## copper molybdenum oxide (Cu2MoO5) (C2/m)
r2SCAN meta-GGA results
largest atomic moment: 0.63 μB
magnetisation: 0.00 T
lead of parallel spins over the best other order: -13 meV per magnetic atom

## Sc2CuTe2F4 (I4_1/amd)
r²SCAN+rVV10 results
volume: 18.6 Å³ per atom

## Ni5Zn intermetallic (P-62m), (11-21) surface plane
r2SCAN meta-GGA results
surface energy: 2.07 J/m²

## Ge2SeS (P3m1)
rev-vdW-DF2 results
formation energy: -0.22 eV per atom

## PtBa2SiO6 (Pnma)
r2SCAN meta-GGA results
net magnetic moment: 0.00 μB per atom

## gallium sulfide (Ga3S7) (Pc)
r²SCAN+rVV10 results
theoretical band gap: 2.32 eV

## Ca3Sb2S3 (P4/nmm)
r2SCAN meta-GGA results
density: 3.71 g/cm³
energy above competing phases: 118 meV/atom
cohesive energy: 4.25 eV/atom
states at Fermi level: 0.09 per eV per atom

## zirconium boride (ZrB8) (P-3m1)
r2SCAN meta-GGA results
density: 3.90 g/cm³
energy above competing phases: 352 meV/atom
cohesive energy: 6.14 eV/atom
states at Fermi level: 0.11 per eV per atom